{"compound": "TiCu4ZnIn2 intermetallic", "space_group": "P4/mmm", "method": "r2SCAN", "indium 5s occupation number per atom": 1.3, "indium 5s band centre (filled states only, Fermi level at zero) [eV]": -6.66, "indium 5p occupation number per atom": 3.0, "indium 5p band centre (filled states only, Fermi level at zero) [eV]": -3.49}
{"compound": "Hf3Pt4Bi4 intermetallic", "space_group": "I-42m", "method": "r2SCAN", "minimum Hf–Pt interatomic distance [Å]": 2.69, "minimum Pt–Bi interatomic distance [Å]": 2.76}
{"compound": "Zr5Mn7 intermetallic", "space_group": "P-1", "method": "r2SCAN", "max. atomic-sphere spin moment ms [Bohr magnetons]": 3.41}
{"compound": "Ni2ZrTe3 (nickel zirconium telluride)", "space_group": "P2_1/m", "method": "HSE06", "largest sphere-integrated Ni moment magnitude [Bohr magnetons]": 0.94}
{"compound": "CdZn2F6 (cadmium zinc fluoride)", "space_group": "C2/m", "method": "r2SCAN", "electron effective mass mn* (density of states) [mₑ]": 0.47, "effective conduction band density of states (300 K) [cm^-3]": 8.2e+18, "energy offset of the second conduction band from the first [eV]": 3.93, "hole mass [mₑ]": 3.6, "valence-band density-of-states effective mass [mₑ]": 10, "effective DOS Nv (T = 300 K) [cm^-3]": 8.5e+20}
{"compound": "Ti2NiOsSb2", "space_group": "I-42d", "method": "r2SCAN", "ΔE(VB1–VB2) [eV]": 0.08}
{"compound": "CaPd9Bi2 intermetallic", "space_group": "P4/mmm", "method": "r2SCAN", "minimum Pd–Bi interatomic distance [Å]": 2.83, "minimum Pd–Pd interatomic distance [Å]": 2.85, "minimum Ca–Pd interatomic distance [Å]": 2.89}
{"compound": "LaRhAl11 intermetallic", "space_group": "C2/m", "method": "r2SCAN", "interband imaginary permittivity ε″ at 3 eV": 16, "interband imaginary permittivity ε″ at 5 eV": 6.0}